formula; space group; method; result
Al7P6As; R3m; DFT-PBEsol; "hole mass (harmonic mean over directions) 0.398 m_e; shear modulus (Hill average) 44.76 GPa; Young's modulus (Hill average) 114.2 GPa; elastic constant C11 153.1 GPa; elastic constant C12 55.17 GPa"
orthorhombic HfSi2GeO8; Cmm2; optPBE-vdW; hole mass (harmonic mean over directions) 1.770 m_e